lanthanum nickel palladium nitride La4NiPdN4 (Cmmm) | LDA (remark: doubtful: it includes the strain energy of another functional's geometry) | formation energy -1.4 eV/atom
Ge4Sb2S7 (R-3m), ε_[1-100] = -3%, uniaxial | TASK | theoretical band gap 0.3 eV
lutetium molybdenum nitride LuMoN3 (Ama2) | PET-OMAD-S (machine-learned potential) | formation energy -0.8 eV/atom
4H-SiC (P63mc) | LDA | shear modulus (Hill average) 193.5 GPa | Young's modulus (Hill average) 451.8 GPa | elastic constant C11 512.1 GPa | elastic constant C12 114.6 GPa | elastic constant C13 55.42 GPa [experimental value: Young's modulus = 480 GPa (4H, single crystal, 298 K, p-type layer, doubly-clamped beams, resonant beam frequency), C11 = 502 GPa (hexagonal (4H, 6H), single crystal, one value given for both 4H and 6H), C12 = 95 GPa (hexagonal (4H, 6H), single crystal, one value given for both 4H and 6H), C13 = 52 GPa (4H, 300 K); SiC (phase not stated): shear modulus = 168.3 GPa (298 K, sample density 3.128 g/cm3)]
intermetallic CoPb (C2/m), lattice fixed to that of CoSn | HSE12 | density of states within about 0.2 eV of the Fermi level 0.328 states/eV per atom
cobalt nitride Co2N (Pnnm) | r2SCAN | elastic Debye temperature 545.9 K
cesium gold mercury telluride CsAuHgTe2 (Cmme) | mBJ | theoretical smallest direct gap 1.599 eV
CsGeO6Br (P312) | PBEsol (remark: doubtful: two programs disagree under PBEsol) | formation energy -0.8 eV/atom
hafnium indium telluride HfInTe2 (R-3m), lattice fixed to that of HfInSe2 | r2SCAN | mean distance to the nearest neighbour 2.821 Å | mean distance from the Te site to its 3 nearest neighbours 2.787 Å
intermetallic Ta8Pb (I4/mmm) | PET-OMat-S (machine-learned potential) | formation energy 0.1 eV/atom
LaRhNiSnSb (P4/nmm), ε_biax = -1% in the (100) plane | PBEsol | density of states within about 0.2 eV of the Fermi level 0.622 states/eV per atom | energy relative to the unstrained cell 2.697 meV/atom | mean in-plane stress, positive in tension -2.151 GPa
iron gallium phosphide Fe8GaP4 (I4/m) | PBEsol | formation energy -0.4 eV/atom
Pd2Se3 (R-3m), at 1 GPa | HSE06 | theoretical band gap 0.0 eV
yttrium tantalum oxide YTaO4 (P-4m2), pressurized to 10 GPa | WC (remark: doubtful) | electron effective mass 0.64 m_e
InAl2As3 (Imm2), +2% uniaxial strain along [001] | SevenNet-0 (machine-learned potential) | energy relative to the unstrained cell 1.663 meV/atom | uniaxial stress, positive in tension 1.076 GPa
calcium copper tungsten oxide Ca2CuWO6 (C2/m) | PBEsol | formation energy -2.3 eV/atom